Calculated properties

δ-AuSn (P6₃/mmc), -1% [1-100] uniaxial strain by DFT (PBE) → N(E) within ~0.2 eV of EF 0.337 states/eV per atom, ⟨vF⟩ 11.23 10⁵ m/s, E_strained − E_unstrained 0.068 meV/atom, stress along the uniaxial loading direction (positive for tension) -0.181 GPa
WReO6, sheet by DFT (PBEsol) → N(E) within ~0.2 eV of EF 0.237 states/eV per atom
Nb (Im-3m) by AM05 → N(E) within ~0.2 eV of EF 1.468 states/eV per atom, ⟨vF⟩ 5.784 10⁵ m/s
rhombohedral TaWCN (R3m) by DFT (PBE) → N(E) within ~0.2 eV of EF 0.324 states/eV per atom, ⟨vF⟩ 6.540 10⁵ m/s
rhombohedral KLiBr₃ (R-3c) by DFT (PBE) → N(E) within ~0.2 eV of EF 1.105 states/eV per atom
orthorhombic AuTe₂I (Pmma), under +3% shear between [010] and [100] by r2SCAN meta-GGA (remark: doubtful) → N(E) within ~0.2 eV of EF 0.101 states/eV per atom
C54 TiSi2 (Fddd) by DFT (PBE) → N(E) within ~0.2 eV of EF 0.364 states/eV per atom
CdGeAs4P2 (P-6m2), at 3 GPa by DFT (PBE) → N(E) within ~0.2 eV of EF 0.343 states/eV per atom
potarite (PdHg) (P4/mmm) by r2SCAN meta-GGA → N(E) within ~0.2 eV of EF 0.261 states/eV per atom, ⟨vF⟩ 10.04 10⁵ m/s
hexagonal ordered Ti₀.₅Zr₀.₅N (P-6m2) by LAK → N(E) within ~0.2 eV of EF 0.293 states/eV per atom
cubic Cr₄N (P-43m) by LAK → N(E) within ~0.2 eV of EF 1.387 states/eV per atom
rhombohedral NbGe₂Sb (R3m) by PBE+SOC → N(E) within ~0.2 eV of EF 0.547 states/eV per atom, ⟨vF⟩ 3.375 10⁵ m/s